compound; space group; case; functional; remark; result
SrSn2O3; Cmcm; -; DFT-PBEsol; -; V/N 18.5 Å^3/atom
Fe5AgPt3Ni; #25; -; PET-OMat-S (machine-learned potential); -; B_0 120 GPa
YCuF6; #148; point defect Zn_Cu, 1 out of 4; DFT-PBEsol; -; substitutional energy -1.08 eV
GaAlS3; #62; -; DFT (LDA); -; calculated E_g (direct) 2.565 eV
V2W3N5; #8; point defect v_V^{0} (site 1 of 2), 30-atom simulation cell; PBEsol+DMFT; -; "largest lasting magnetic moment of any d shell in the paramagnetic regime 0.158 Bohr magnetons; largest instantaneous d-shell magnetic moment 1.709 Bohr magnetons"
K2HF; #123; point defect Ba_K (next to 4 F and 2 H), 1 out of 16; mBEEF; -; largest on-site spin moment 0.103 Bohr magnetons
Ca4GeTe5; #79; -; DFT-PBEsol; doubtful; electron band mass 0.39 m0
KNa2P; #225; (110) facet, 7.6 Å slab; DFT-r2SCAN; -; VBM depth below vacuum 3.13 eV
orthorhombic YInO3; -; point defect Ga_In, 1 out of 8; SevenNet-0+D3(BJ) (machine-learned potential); -; substitutional energy -0.70 eV
NbPt2Pd6; #12; -; r2SCAN+SOC; -; formation energy from the elements -0.33 eV atom⁻¹
Cs2NaAs; #194; -; DFT-HSE06; -; formation energy from the elements -0.37 eV atom⁻¹
MgFe3C; #166; point defect O_C, 1 out of 7; DFT-PBEsol; -; "average DOS within approximately ±0.4 eV of the Fermi level 0.905 states/eV per atom; spin polarization ratio near the Fermi energy -38.28 %; net spin magnetic moment per cell 29.48 Bohr magnetons; largest on-site spin moment 1.492 Bohr magnetons"
WCr; -; (001) film, about 12 Å thick, with Mo for the outermost W; DFT-r2SCAN; -; work function 3.99 eV
Ti2Pt3Zn2; #166; (0001) facet, 19.9 Å slab; DFT-HSE06; -; calculated energy band gap 0.00 eV
Hf2Al; #140; -; DFT-HSE06; -; average DOS within approximately ±0.2 eV of the Fermi level 0.690 states/eV per atom
Hf2MnB2; #127; point defect Mo_Mn, 1 out of 6; DFT-PBEsol; -; average DOS within approximately ±0.4 eV of the Fermi level 0.442 states/eV per atom